Pd(111) on Ta2C(01−11) (anti-CdI2 structure) by r2SCAN+rVV10 (remark: this method failed its lab check) → interfacial cleavage energy 4.31 J/m², work of adhesion (capped at twice the metal surface energy) 3.78 J/m², angle of contact 0 degrees